Simulation summary

cubic Ni3CuAl4 (Im-3m, #229), neutral antisite Cu on the Al sublattice, 32-atom host supercell, chemical potentials taken from the elemental phases; r2SCAN+rVV10; formation energy E_f 1.0 eV
rhombohedral Ga2Al2NP3 (R3m, #160), neutral antisite P on the N sublattice, 32-atom host supercell, chemical potentials taken from the elemental phases; r2SCAN+D3(BJ); formation energy E_f -0.3 eV